wurtzite gallium nitride, complex of a vacancy on the nitrogen sublattice and an iron atom occupying a gallium lattice site (VN–FeGa), charge +1, spin 5/2, about Cs symmetry, nucleus: Ga with 3 N at 1.92 Å, 3.23 Å from the atom with the most spin by r²SCAN on HSE06 geometries (remark: the isotropic part lacks core polarization; in a test radical the isotropic part was over 25% off the all-electron value) -> ⁶⁹Ga isotropic hyperfine coupling 14.4 MHz, dipolar hyperfine coupling T(⁶⁹Ga) (A∥ = A_iso + 2T) 2.05 MHz
zinc-blende GaP (space group F-43m), vacancy of Ga next to a vacancy of P, charge -3, spin 1/2, about Cs symmetry, nucleus: Ga with 4 P at 2.35 to 2.37 Å, 3.95 Å from the atom with the most spin, mean of 2 alike by HSE06 (remark: the isotropic part lacks core polarization) -> ⁶⁹Ga isotropic hyperfine coupling 146 MHz, dipolar hyperfine coupling T(⁶⁹Ga) (A∥ = A_iso + 2T) 5.55 MHz
InGaZnO4 (IGZO) (space group P2/m), complex of a lithium atom occupying a zinc lattice site and a fluorine atom occupying an oxygen lattice site (LiZn–FO), Ga and Zn ordered in rows, charge +2, spin 1, on the O site with 3 In and 1 Zn at a mean 2.12 Å, about C1 symmetry, nucleus: Ga with 5 O at 1.87 to 2.11 Å, 1.91 Å from the atom with the most spin by r²SCAN on HSE06 geometries (remark: the isotropic part lacks core polarization; in a test radical the isotropic part was over 25% off the all-electron value) -> ⁶⁹Ga isotropic hyperfine coupling -40.3 MHz, dipolar hyperfine coupling T(⁶⁹Ga) (A∥ = A_iso + 2T) 0.54 MHz
monoclinic gallium oxide, complex of the hydrogen interstitial and a nitrogen atom occupying an oxygen lattice site (H_{i}–N_{O}), charge +1, spin 1/2, on the O site with 3 Ga at a mean 1.87 Å, about C1 symmetry, nucleus: Ga with 3 O at 1.80 to 1.94 Å and 1 N at 1.87 Å, 1.87 Å from the atom with the most spin by PBEsol on HSE06 geometries (remark: this charge is never the stable one; the isotropic part lacks core polarization) -> ⁶⁹Ga isotropic hyperfine coupling -127 MHz, dipolar hyperfine coupling T(⁶⁹Ga) (A∥ = A_iso + 2T) 2.87 MHz